r2SCAN+U predicts that WReO6 [Fm-3m] (non-spin-polarized) has a formation energy of -2.01 eV/atom.

DFT-r2SCAN predicts that Zr2Ta2Os3Zn [R-3m] has a formation energy of -0.38 eV/atom.

DFT-r2SCAN predicts that MnSc2In2Al3O12 [P-6m2] has a formation energy of -2.90 eV/atom.

DFT-r2SCAN predicts that α-Cu2V2O7 has a formation energy of -1.88 eV/atom.